crystal & space group & case & functional & remark & result \\
\hline
the gas-phase reaction Si(tBu)4 → Si(tBu)3 + tBu & - & - & PBE0-D3(BJ) & - & R(Si-C_LG) in the reactant, LG = leaving group 1.960 Å; total Wiberg-Mayer bond order to the dissociating ligand 0.85; relaxed force constant (1/compliance constant) of the scissile bond 202 N/m; Q$_{Bader}$(L), L = leaving ligand, reactant geometry -0.67 e; electronic dissociation energy to unrelaxed fragments 362 kJ mol⁻¹ \\
[Fe(C$_2$O$_4$)$_3$]3- (solvent: water) & - & distorted octahedral, sextet, ligand bound by 6 carboxyl O; ligand, in any protonation state: oxalate & ωB97M-V/SMD//B3LYP-D4 with no outer waters & - & highest occupied molecular orbital (HOMO) energy -9.751 eV; energy of the lowest unoccupied molecular orbital (which may be diffuse) -0.713 eV; implicit-solvent free energy of solvation -1386.3 kJ mol⁻¹; μ (center-of-mass origin) 0.03 D \\
silicon (100)-(2×1) with a single bromine on each dimer atom & - & etch step Br2(g) → Br (held as an anion, near the surface but with no covalent bond to it) + Br (on its neighbour Si and the site's own Si), with the surface's Si-Si (the named bond) parted (the first reaction of Br2 near the Si-Si back bond of (*Si)2SiBr2; once the site has reacted with 1 Br2), periodic surface cell, 1.18 nm² in area & HSE06-D3(BJ)//r2SCAN+rVV10 with a ωB97M-V cluster correction & not checked against measurements; includes the strain of a crowded layer; one ligand starts as a bridge to another atom & energy of adsorption before the reaction step (negative if bound) -0.23 eV; reaction energy relative to the separated reactants 1.03 eV \\
wurtzite-type AlN containing Zr at 18.8% of cation sites and charge-balancing cation vacancies at 6.25% of cation sites & - & 0 GPa, Al$_{36}$Zr$_9$N$_{48}$ quasirandom supercell, single configuration & HSE06 & - & static k value perpendicular to the c-axis at fixed strain 9.44; static dielectric tensor component ε$_{33}$ at fixed strain 16.16 \\
GaSb & F-43m & Sb_Ga at the (111) intrinsic stacking fault, charge state 0 & r2SCAN & - & Bader charge on Sb at the site closest to the fault plane 0.18 e; nearest-neighbor distance of Sb on the site nearest the fault plane 2.947 Å; QTAIM charge of Sb at a site remote from the fault 0.18 e; shortest interatomic distance to Sb at a site far from the fault 2.934 Å; relaxation volume at a bulk-like site far from the fault plane 23.7 Å^3 \\
amorphous In-Ga-Zn-O (In:Ga:Zn = 3:1:1) & - & O atom (bonded to 3 In and 1 Zn; 3.32 Å from the defect) at an O vacancy (charge +2; the missing O was bonded to 3 In and 1 Ga; nearest metals Ga at 2.1 Å, In at 2.5 Å, In at 2.5 Å, In at 2.7 Å and In at 3.3 Å) & LAK on r2SCAN geometries & such values missed their lab check; a learned potential made the glass & ¹⁷O QCC (C_Q) 2.52 MHz \\
Ga$_4$NiY & Cmcm & at the r2SCAN equilibrium geometry, lattice constants ordered a < c < b & r2SCAN + spin-orbit coupling & - & Sharvin conductance per unit area through the (111) plane 0.513 ×10¹⁵ S/m² \\
amorphous oxide of In and Ga in the atomic ratio 1:5 & - & O atom (bonded to 3 Ga; 1.86 Å from the defect) at an O vacancy holding two H (charge +2; as one H on metal and a hydroxyl; the missing O was bonded to 3 Ga; nearest metals Ga at 2.0 Å, Ga at 2.2 Å, Ga at 2.6 Å, Ga at 3.2 Å and Ga at 3.4 Å) & r2SCAN & such values missed their lab check; a learned potential made the glass & ¹⁷O QCC (C_Q) 3.76 MHz; quadrupole asymmetry parameter η 0.57 \\